film of Fm-3m ScSe (100) on I4/mmm Sr2TiO4 (001)
functional: r2SCAN+rVV10
remark: this method failed a lab check: work of separation
work of interfacial separation: 1.76 J/m2

P4/nmm Ta2Se(001) on Fm-3m TiC(100)
functional: r2SCAN+rVV10
work of interfacial separation: 0.563 J/m2
closest atomic contact across the interface: 3.15 Å
junction contact potential: -0.728 eV

Pb(001) on Ti-ended Ti2AlN(0001) (211 MAX structure)
functional: r2SCAN+rVV10
work of separation (WoS): 2.64 J/m2
work of adhesion (capped at twice the metal surface energy): 0.933 J/m2
Young's contact angle: 0 deg
equilibrium interfacial distance d0: 2.43 Å

film of F-43m LiZnP (110) on Pnma SrGd2O4 (001)
functional: r2SCAN+rVV10
work of interfacial separation: 0.899 J/m2
closest atomic contact across the interface: 1.80 Å
interface dipole Δ: 0.666 eV

film of Im-3m Nb (100) on Pm-3m TbHg (100)
functional: r2SCAN+rVV10
work of interfacial separation: 2.80 J/m2
closest atomic contact across the interface: 2.98 Å
junction contact potential: 0.253 eV

film of P63/mmc Ti2InN (0001) on P63/mmc AuSn (0001), lattice match 2
functional: r2SCAN+rVV10
work of interfacial separation: 3.61 J/m2
closest atomic contact across the interface: 2.68 Å
junction contact potential: 0.433 eV

film of Fm-3m NaBr (100) on F-43m AlP (110)
functional: r2SCAN+rVV10
work of interfacial separation: 0.259 J/m2
closest atomic contact across the interface: 2.53 Å
interface dipole Δ: -1.66 eV

Fm-3m Ag(111) on Fm-3m Mg2Si(111)
functional: r2SCAN+rVV10
remark: this method failed a lab check: work of separation
work of interfacial separation: 1.26 J/m2

film of P6/mmm YSi2 (10-11) on P-421m BaSe3 (101)
functional: r2SCAN+rVV10
remark: this method failed a lab check: work of separation
work of interfacial separation: 0.894 J/m2

film of P63/mmc MoTe2 (0001) on F-43m BeS (111)A, lattice match 2
functional: r2SCAN+rVV10
work of interfacial separation: 0.391 J/m2
closest atomic contact across the interface: 3.03 Å
interface dipole Δ: -0.582 eV

film of Im-3m Li (110) on Pnma Ni2Si (101), lattice match 4
functional: r2SCAN+rVV10
work of interfacial separation: 2.35 J/m2
closest atomic contact across the interface: 2.39 Å
junction contact potential: -1.69 eV

film of Fm-3m Ag (111) on R-3m RbPrSe2 (0001)
functional: r2SCAN+rVV10
remark: this method failed a lab check: work of separation
work of interfacial separation: 0.274 J/m2

film of P63/mmc BaAgSb (0001) on R-3m KDyS2 (0001), lattice match 2
functional: r2SCAN+rVV10
work of interfacial separation: 1.20 J/m2
closest atomic contact across the interface: 3.00 Å
interface dipole Δ: 2.15 eV

film of P-43m Cu3TaSe4 (110) on P63/mmc WSe2 (0001)
functional: r2SCAN+rVV10
work of interfacial separation: 0.335 J/m2
closest atomic contact across the interface: 2.37 Å
interface dipole Δ: 0.513 eV

Co(0001) on HfO2(001) (tetragonal zirconia structure)
functional: r2SCAN+rVV10
remark: this method failed a lab check: a work of adhesion's change between two substrates
work of separation (WoS): 1.32 J/m2
work of adhesion (capped at twice the metal surface energy): 1.32 J/m2
Young's contact angle: 119 deg

P4/nmm ThOTe(001) on Fm-3m NaBr(100)
functional: r2SCAN+rVV10
work of interfacial separation: 0.331 J/m2
closest atomic contact across the interface: 3.15 Å
interface dipole Δ: 0.277 eV

film of I41md NbP (101) on Pnma ZrPtGe (001)
functional: r2SCAN+rVV10
work of interfacial separation: 3.20 J/m2
closest atomic contact across the interface: 2.33 Å
junction contact potential: -0.00330 eV

Pm-3m KHgF3(110) on I-42d CuGaSe2(110)
functional: r2SCAN+rVV10
work of interfacial separation: 0.956 J/m2
closest atomic contact across the interface: 1.82 Å
interface dipole Δ: -0.672 eV

film of F-43m CuBr (110) on C2/m Ga2O3 (100)
functional: r2SCAN+rVV10
work of interfacial separation: 0.221 J/m2
closest atomic contact across the interface: 1.98 Å
interface dipole Δ: 0.344 eV

film of Pnma TcP3 (100) on P21 HfZrO4 (001) [ferroelectric hafnia (100)]
functional: r2SCAN+rVV10
work of interfacial separation: 0.899 J/m2
closest atomic contact across the interface: 1.63 Å
interface dipole Δ: 0.622 eV

film of R3m NiS (02-21) on R-3 ZnPtF6 (01-12)
functional: r2SCAN+rVV10
remark: this method failed a lab check: work of separation
work of interfacial separation: 0.612 J/m2

film of P-6m2 WN (10-10) on Fm-3m Cu (100), lattice match 4
functional: r2SCAN+rVV10
work of interfacial separation: 1.78 J/m2
closest atomic contact across the interface: 2.02 Å
junction contact potential: 0.428 eV

film of Fd-3m Mg2GeO4 (111) on P-3m1 Ba5Ta4O15 (0001)
functional: r2SCAN+rVV10
work of interfacial separation: 2.45 J/m2
closest atomic contact across the interface: 1.92 Å
interface dipole Δ: 0.315 eV

film of P63mc CdSe (10-10) on Fm-3m SrS (100)
functional: r2SCAN+rVV10
work of interfacial separation: 0.454 J/m2
closest atomic contact across the interface: 2.63 Å
interface dipole Δ: 1.73 eV